DFT results

Formula  Symmetry  Case  Theory  Remark  Result  experimental value
antimony triselenide  -  I_Se (site 1 of 3) in a sheet, 16.7% I substitution  LDA  doubtful  work function 4.51 eV  -
orthorhombic Nb1 S4 W1  Pmmn  -  PBE+D3(BJ)  -  volume 18.0 Å³/atom  -
zinc-blende InP  F-43m  (110) surface, 8.3 Å film  PBEsol+D3(BJ)  doubtful: it includes the strain energy of another functional's geometry  surface energy 0.92 J/m2  surface energy = 0.86 J/m² ((110) face, fracture surface energy)
tetragonal tungsten disilicide  I4/mmm  (100) face, 6.5 Å slab  PBE  -  density of states within about 0.2 eV of the Fermi level 0.709 states/eV per atom  -
2H-silicon carbide  -  (112̄0) face, d_slab = 9.3 Å, hydrogen termination  WC  -  calculated smallest direct gap 2.761 eV  bulk SiC (3C, F-43m): smallest direct gap = 5.8 eV (X5v-X1c critical point transition, assigned with band calculation, reflectivity)
Ta2O5  Cmmm  (110) surface, 7.4 Å film  HSE06@PBE  -  calculated band gap 4.63 eV  bulk Ta2O5 (phase not stated): band gap = 4.0 eV
ordered InTe₀.₂₅S₀.₇₅  -  ultrathin sheet  PBE  doubtful  electron affinity 3.82 eV  -
rhombohedral Ga4 Li2 Pt1 Rh1  R3̄m  Cᵢ⁰, 32-atom simulation cell  r2SCAN+rVV10  doubtful  density of states within about 0.4 eV of the Fermi level 0.268 states/eV per atom  -
orthorhombic titanium monosilicide  Cmmm  (010) face, 8.4 Å slab  WC  -  density of states within about 0.2 eV of the Fermi level 0.899 states/eV per atom  -
hexagonal Co1 Zn1  P6/mmm  (101̄0) face, 7.1 Å slab  PBE  -  surface energy 1.29 J/m2  -
cubic cesium fluorosilicate  Fm3̄m  (110) face, 12.5 Å slab  PBEsol  -  electron affinity 1.22 eV  -
trigonal ordered In₀.₅Al₀.₅As  P3m1  -  r²SCAN  -  lattice constant a 4.151 Å; lattice constant c 6.848 Å; density 4.739 g/cm³; mean distance to the nearest neighbour 2.505 Å; shortest distance between two atoms 2.456 Å  -
tetragonal Mo2 W1  I4/mmm  (001) face, 14.1 Å slab  PBEsol  -  work function 3.98 eV  -
gallium antimonide  -  (101̄0) slab, thickness of about 11 Å, with substitution of the outermost Sb by P  PBE  -  calculated band gap 0.42 eV  -
monoclinic N3 Nb1 Ta3 Zr2  Cm  -  PBE  doubtful: it includes the strain energy of another functional's geometry  energy of mixing from TaNbN and TaZrN in the P31m structure -12.43 meV/atom  -
trigonal ordered Cd₀.₅Zn₀.₅S  P3m1  (112̄0) face, 5.9 Å slab  PBEsol+D3(BJ)  -  ionization energy 6.17 eV  -